Simulation summary

| formula | space group | theory | result |
|---|---|---|---|
| dipotassium molybdate | Fd-3m, #227 | r²SCAN | theoretical lowest direct bandgap 5.025 eV |
| NbSb | P2₁3, #198 | HSE03 | V/N 19.8 Å³ per atom |